First-principles data

| crystal | symmetry | system | measured | functional | remark | static relative permittivity |
|---|---|---|---|---|---|---|
| Sr2GeO4 | #139 | (001) plane strained biaxially by +2% | - | PBEsol | - | 23 |
| ordered PtI0.5Br1.5 | #1 | - | - | PBEsol | doubtful | 10 |
| 6H-SiC | - | (10-10) plane strained biaxially by -1% | unstrained SiC (6H, P63mc): static permittivity = 10 (300 K) | r2SCAN | - | 10 |
| BaSr2CaO4 | #65 | (001) plane strained biaxially by -0.8% | - | PBEsol | - | 24 |